DFT results

Within r2SCAN, Ru-99 Moessbauer spectrometry of tetragonal MgRuSbO6 (space group P42nm) is found to have an isomer shift (IS) at the Ru site relative to Ru metal of 0.05 mm/s, a signed quadrupole coupling constant (QCC) of Ru of 0.16 mm/s, an EFG tensor eigenvalue Vzz for Ru of 2.10 ×10²¹ V/m² and a Ru-site field-gradient asymmetry parameter of 0.28.

Within r2SCAN, Ru-99 Moessbauer spectrometry of tetragonal MgRuGe (magnesium ruthenium germanide) (space group I4mm) is found to have an isomer shift (IS) at the Ru site relative to Ru metal of -0.53 mm/s, a signed quadrupole coupling constant (QCC) of Ru of -0.31 mm/s, an EFG tensor eigenvalue Vzz for Ru of -4.01 ×10²¹ V/m² and a Ru-site field-gradient asymmetry parameter of 0.00.

Within r2SCAN, Ru-99 Moessbauer spectrometry of rhombohedral Y-Ru-Ir compound Y2Ru3Ir (space group R-3m) is found to have an isomer shift (IS) at the Ru site relative to Ru metal of 0.13 mm/s, a signed quadrupole coupling constant (QCC) of Ru of -0.32 mm/s, an EFG tensor eigenvalue Vzz for Ru of -4.08 ×10²¹ V/m² and a Ru-site field-gradient asymmetry parameter of 0.28.

Within r2SCAN, Ru-99 Moessbauer spectrometry of cubic Zr-Ni-Ru compound ZrNi4Ru (space group F-43m) is found to have an isomer shift (IS) at the Ru site relative to Ru metal of -0.19 mm/s and a signed quadrupole coupling constant (QCC) of Ru of 0.00 mm/s.

Within r2SCAN, Ru-99 Moessbauer spectrometry of tetragonal Ru-Al-Sn compound Ru2AlSn (space group P4/mmm) is found to have an isomer shift (IS) at the Ru site relative to Ru metal of -0.60 mm/s, a signed quadrupole coupling constant (QCC) of Ru of -0.05 mm/s, an EFG tensor eigenvalue Vzz for Ru of -0.66 ×10²¹ V/m² and a Ru-site field-gradient asymmetry parameter of 0.00.

Ru-99 Moessbauer spectrometry of tetragonal LaRu2Ge2B (space group P4/mmm) was studied in r2SCAN, where its isomer shift (IS) at the Ru site relative to Ru metal equals -0.43 mm/s, its signed quadrupole coupling constant (QCC) of Ru equals 0.36 mm/s, its EFG tensor eigenvalue Vzz for Ru equals 4.70 ×10²¹ V/m² and its Ru-site field-gradient asymmetry parameter equals 0.17.

Within r2SCAN, Ru-99 Moessbauer spectrometry of orthorhombic Ta-Mn-Ru compound Ta6Mn5Ru (space group Immm) is found to have an isomer shift (IS) at the Ru site relative to Ru metal of 0.16 mm/s, a signed quadrupole coupling constant (QCC) of Ru of 0.08 mm/s, an EFG tensor eigenvalue Vzz for Ru of 0.97 ×10²¹ V/m² and a Ru-site field-gradient asymmetry parameter of 0.82.

Within r2SCAN, Ru-99 Moessbauer spectrometry of tetragonal Fe-Ru-Zn-Ga compound FeRu4ZnGa2 (space group P4/mmm) is found to have an isomer shift (IS) at the Ru site relative to Ru metal of -0.46 mm/s.